Simulation summary

Crystal; System; Method; Remark; Excess energy over a mechanical mixture of 0.5 perovskite BaTiO₃ and 0.5 perovskite BiScO₃ [meV per formula unit]
perovskite BaTiO₃ with 4 Ba replaced by Bi and 4 Ti by Sc in a supercell of 8 formula units; one quasi-random realization, no residual stress; HSE06 on r2SCAN+rVV10 geometries; not checked against measurements; 53.2